## PaPO [#129]
DFT-r2SCAN results
density ρ: 9.45 g/cm³
energy relative to the most stable decomposition products: 18 meV per atom
cohesion energy: 6.68 eV atom⁻¹
electronic density of states at the Fermi level N(EF): 0.16 per eV per atom

## calcium diphosphate (Ca₂P₂O₇) [#14]
DFT-r2SCAN results
high-frequency dielectric constant ε∞ (r2SCAN): 2.62

## MgNiF6 [R-3]
DD-r2SCANH results
calculated band gap: 6.39 eV

## TiC/HfO₂/SiO₂ structure (t_HfO₂ = 2.1 nm, t_SiO₂ = 0.5 nm) whose cap plane contains 2 Zr, oxygen plane 3 empty site(s), contact plane 4 empty site(s) and second plane 2 N plus 1 O
PBEsol interface line-up with HSE06 oxide band edges results
EWF: 4.48 eV

## Tc₂NbAs [#225]
DFT-r2SCAN results
ΔHf: -0.23 eV atom⁻¹

## defect chalcopyrite zinc aluminum telluride
DFT-r2SCAN results
V/N: 31.1 Å^3/atom

## Al₄La [#74], H interstitial
DFT-r2SCAN results
E_bind (single H interstitial): -0.03 eV
relaxation volume of one H interstitial: 2.4 Å^3
net cell magnetic moment change ΔM for one added H atom: 0.00 Bohr magnetons

## ThN₂H₂ (111) [#205]
r2SCAN+rVV10 results
surface energy per unit area: 0.81 J m⁻²

## BN [Fmm2]
r2SCAN+D4 results
ΔHf: -1.40 eV atom⁻¹
observed: BN (phase not stated): formation enthalpy = -251 kJ/mol (298 K, fluorine bomb calorimetry)

## Rh₆SiAsP [#107]
DFT-r2SCAN results
V/N: 14.6 Å^3/atom

## YbCs₂I₂Br₂ (114) [#139]
r2SCAN+rVV10 results
remark: perhaps lowered by a distortion
surface energy per unit area: 0.39 J m⁻²

## BiTlO₂ [#15]
r2SCAN+rVV10 results
density ρ: 9.05 g/cm³
energy relative to the most stable decomposition products: 31 meV per atom
cohesion energy: 3.73 eV atom⁻¹